First-principles data

At the r²SCAN level, NiAuSn2 (space group Pmmn) shows an enthalpy of formation of -0.12 eV per atom.

At the PET-OMAD-S (machine-learned potential) level, HfSc5Au8 (space group Cmmm) shows an enthalpy of formation of -0.70 eV per atom.